Calculated properties

Task: estimate the result of a mean-field microkinetic model on RPBE//rev-vdW-DF2 (worse than guessing on published processes) for thermal ALD growth of Rh on Rh(111) from alternating pulses of [Rh(Me-amd)(CO)2] and SiH4 (doses: 10 Pa for 2 s then 100 Pa for 10 s, with 5 s purges, Me-amd: N,N'-dimethylacetamidinate) (remark: this model missed its lab check; the model has no sink for the precursor's carbon, so any that stays limits growth; unlimited, CVD-like growth from an endless supply of gas, with solid Si favoured; not yet steady).
Answer: net per-cycle Rh growth at 400 °C 1.4 atoms/nm²